{"compound": "Ca2Al2O5", "space_group": "Ima2", "method": "HSE06 hybrid DFT", "calculated minimum direct band gap [eV]": 5.34}
{"compound": "Na2 O12 P3 Sn1 Y1", "space_group": "Cc", "method": "HSE06 hybrid DFT", "calculated minimum direct band gap [eV]": 4.63, "calculated band gap including spin-orbit coupling [eV]": 4.63, "density [g/cm^3]": 3.40, "E_hull (compound itself excluded from the hull) [meV/atom]": 36}